Simulation summary

ωB97M(2) with measured sublimation enthalpies predicts that the reaction Rh(hfac)(CO)2(g) + 1/2 Al(CH3)3(g) → Rh(s) + 1/2 Al(hfac)(CH3)2(g) + 1/2 Hhfac(g) + 1/4 C2H4(g) + 2 CO(g) (Hhfac: hexafluoroacetylacetone (enol), hfac: hexafluoroacetylacetonate) (remark: the same calculation in ωB97M-V missed its lab check) has a reaction enthalpy at 298 K of -0.08 eV.
PBE0-D3(BJ) gives gaseous WO2(OiPr)2 an electric dipole moment of 3.15 D, a highest occupied molecular orbital eigenvalue, ε_HOMO of -8.36 eV, a calculated energy difference between the LUMO and the HOMO of 7.33 eV, a vibrational zero-point energy of 533.9 kJ/mol, a S° at T = 298 K of 513 J/(mol K) and a wavenumber of the strongest IR-active mode in the harmonic approximation of 1143 cm⁻¹.
r2SCAN + Boltzmann transport with a constant mean free path gives CaNi4Sn2 (I4/mcm) (r2SCAN structure) (remark: this method missed its lab check; so anisotropic that a polycrystal's value can lie far from the mean) an ordinary R_H (B ∥ a, B → 0, 295 K) of -2.29 ×10⁻¹⁰ m³/C, a low-field ordinary Hall coefficient R_H at 295 K for B ∥ c of -3.68 ×10⁻¹⁰ m³/C and an ordinary ⟨R_H⟩ (295 K, B → 0, orientation average) of -2.75 ×10⁻¹⁰ m³/C.
rev-vdW-DF2 predicts that an ordered monolayer of the phosphonic acid C18H39O3P (R-PO(OH)2 → RPO3H* + ½ H2, R = octadecyl) on adsorbate-free Cu(100) surface (5.26 molecules per nm², 2 per cell) (remark: this kind of calculation missed its lab check; a proton has passed between the heads, so the equation gives their average form) has a monolayer thickness d between the uppermost atoms of the uncoated substrate and of the molecules, neglecting H of 23.9 Å.